Calculated properties

potassium tantalum bismuth oxide (K3Ta2BiO9) in P-3m1, No. 164 by r2SCAN+D3(BJ)-ATM → volume per atom 13.1 Å3/atom
Cu2GeS2Te in Cm, No. 8 by r2SCAN meta-GGA → volume per atom 20.9 Å3/atom
Si3C in P3m1, at 9 GPa by DFT (PBEsol) → volume per atom 12.6 Å3/atom
tantalum molybdenum gallium carbide (Ta3MoGa2C2) in P3m1, No. 156 by HSE06 hybrid DFT → volume per atom 13.9 Å3/atom